Computed values

| Compound | System | Functional | Remark | Result |
|---|---|---|---|---|
| bare monoclinic HfO2(-111) | ordered monolayer of the thiol C7H8S (R-SH → RS* + H*, R = benzyl, H* on a surface anion), 4.58 molecules per nm², 2 per cell | optB88-vdW on rev-vdW-DF2 geometries | this kind of calculation missed its lab check; such changes were mostly too negative; protons moved, so the layer isn't quite the equation's product | change in work function on coating (the step in the vacuum level, with no band bending) -0.82 eV |
| pristine (100) facet of Cu | ordered monolayer of the carboxylic acid C5H10O2 (R-COOH → RCOO* + ½ H2, R = butyl), packing density 5.26 molecules/nm², 2 per supercell | r²SCAN+rVV10 on rev-vdW-DF2 geometries | this kind of calculation missed its lab check; such changes were mostly too negative | change in work function on coating -0.94 eV |
| bare (101)-oriented anatase TiO2 substrate | ordered monolayer of the thiol C10H5F17S (R-SH → RS* + H*, R = 1H,1H,2H,2H-perfluorodecyl, H* on a surface anion), packing density 2.07 molecules/nm², 2 per supercell | rev-vdW-DF2 | this kind of calculation missed its lab check; such changes were mostly too negative; protons moved, so the layer isn't quite the equation's product | change in work function on coating (the step in the vacuum level, with no band bending) -0.26 eV |
| pristine (110) facet of Mo | ordered monolayer of the phosphonic acid C6H7O3P (R-PO(OH)2 → RPO3H* + ½ H2, R = phenyl), packing density 4.77 molecules/nm², 2 per supercell | optB88-vdW on rev-vdW-DF2 geometries | this kind of calculation missed its lab check; such changes were mostly too negative; noisy by about 0.05 eV | change in work function on coating -2.70 eV |
| pristine (0001) facet of Ru | ordered monolayer of the thiol C11H25NS (R-SH → RS* + ½ H2, R = 11-aminoundecyl), packing density 5.29 molecules/nm², 1 per supercell | r²SCAN+rVV10 on rev-vdW-DF2 geometries | this kind of calculation missed its lab check; such changes were mostly too negative | change in work function on coating -2.68 eV |
| pristine (110) facet of W | ordered monolayer of the amine C6H7N (R-NH2 → RNH2*, R = phenyl), packing density 4.72 molecules/nm², 2 per supercell | optB88-vdW on rev-vdW-DF2 geometries | this kind of calculation missed its lab check; such changes were mostly too negative; noisy by about 0.05 eV | change in work function on coating -2.48 eV |
| pristine (0001) facet of Co | ordered monolayer of the thiol C4H10S (R-SH → RS* + ½ H2, R = butyl), packing density 4.76 molecules/nm², 1 per supercell | optB88-vdW on rev-vdW-DF2 geometries | this kind of calculation missed its lab check; such changes were mostly too negative; noisy by about 0.05 eV | change in work function on coating -1.84 eV |
| pristine α-Al2O3(0001) | ordered monolayer of the alcohol C10H5F17O (R-OH → RO* + H*, R = 1H,1H,2H,2H-perfluorodecyl, H* on a surface anion), packing density 2.04 molecules/nm², 2 per supercell | rev-vdW-DF2 | this kind of calculation missed its lab check; such changes were mostly too negative; a surface atom has sunk, which raises the work function, and another form may be as low | change in work function on coating (the step in the vacuum level, with no band bending) 0.21 eV |